| formula | space group | case | functional | calculated minimum direct band gap [eV] | observed |
|---|---|---|---|---|---|
| hexagonal K2SeO | P6_3mc, No. 186 | +1.6% uniaxial strain along [0001] | PBE0@PBE | 2.900 | - |
| tetragonal Ru2Si3 | - | -4.5% uniaxial strain along [001] | HSE06@PBE | 0.607 | unstrained Ru2Si3 (tetragonal, P-4c2): band gap 0.44 eV (high-temperature phase, above 1200 K, high-temperature resistivity) |
| ordered In0.5Ga0.5Se | - | sheet, +2.25% biaxial strain in its plane | LAK | 1.531 | - |
| monoclinic ZrCl4 | C2/c, No. 15 | - | HSE06 | 4.802 | - |